Computed values

According to r2SCAN, a Pb_{Sb} center in monoclinic Sc6SbS4 (space group #11) (1 in every 4 substituted) has a substitution energy E_sub of 0.95 eV.
At the SG4 level, an Ir_{Pt} center in monoclinic PtPd3P (space group #12) (1 in every 6 substituted) (remark: doubtful: it includes the strain energy of another functional's geometry) shows a substitution energy E_sub of 0.66 eV.
At the PBEsol level, Sn substituting for Sb (site 2 of 3) in In2Al2PSb3 (space group P1) (1 in 12) shows a substitution energy E_sub of 0.88 eV.
At the LDA level, an As_{Sb} center (8-fold site) in tetragonal CuZr2Sb3 (space group #115) (1 in every 12 substituted) shows a substitution energy E_sub of -0.21 eV.
At the PET-OMat-S (machine-learned potential) level, a Pt_{Pd} center (13-fold site) in orthorhombic Pd3B (space group #62) (1 in every 24 substituted) shows a substitution energy E_sub of 0.00 eV.
According to HSE06, a Sn_{In} center (site 1 of 5) in monoclinic In5Al2Sb7 (space group #8) (1 in every 15 substituted) (remark: doubtful: it includes the strain energy of another functional's geometry) has a substitution energy E_sub of 1.17 eV.
At the r2SCAN level, a Ru_{Fe} center in rhombohedral Mg2Fe3P (space group #166) (1 in every 12 substituted) (remark: not the ground state) shows a substitution energy E_sub of -0.61 eV.
At the r2SCAN level, Zn substituting for Ga in La6AuGa (space group C2/m) (1 in 4) (remark: doubtful: the cells may differ in a second way, such as a distortion that only some of them made, so their differences needn't come from the stated change) shows a substitution energy E_sub of 0.71 eV.
According to PET-MAD-S 1.6 (machine-learned potential), an Y_{Sr} center in rhombohedral Sr2CaAl9 (space group #166) (1 in every 8 substituted) has a substitution energy E_sub of -0.75 eV.
At the PBEsol level, a Ti_{Y} center (14-fold site) in tetragonal MgY4Rh5 (space group #123) (1 in every 16 substituted) shows a substitution energy E_sub of 0.32 eV.
At the HSE06 level, Sn substituting for In in LaScIn (space group P4/nmm) (1 in 8) shows a substitution energy E_sub of -0.92 eV.
According to LDA, a Pt_{In} center in monoclinic indium niobate (space group #13) (1 in every 8 substituted) (remark: doubtful: it includes the strain energy of another functional's geometry) has a substitution energy E_sub of 4.39 eV.